First-principles data

Calculations on Sc4SiTe3 (I4/mmm) with r²SCAN yield an energy of formation of -1.21 eV per atom. With PBEsol, we obtain for the neutral manganese vacancy in MnYbSb2 (P4/nmm) (supercell of 32 atoms) (remark: doubtful: the moment doesn't fit the electron count, so bands are partly filled on this k-mesh) a net spin moment of the cell of 2.743 μB and a largest spin moment on one atom of 3.288 μB. Calculations on a (10-10)-oriented surface of Al3ZnNb2 (P63/mmc) (d_slab = 8.9 Å) with HSE06 yield a density of states within about 0.2 eV of the Fermi level of 0.350 states/eV per atom. With r2SCAN+D3(BJ), we obtain for an antimony atom occupying a selenium lattice site (next to 2 Ti and 1 Zr) in TiZrSe4 (P2/m) (1/16 substitution) a lattice constant a of 6.022 Å, a lattice constant b of 3.681 Å, a lattice constant c of 6.377 Å, a mean distance from the doped site to its 3 nearest neighbours of 2.832 Å and a change in volume per atom of -0.516 %.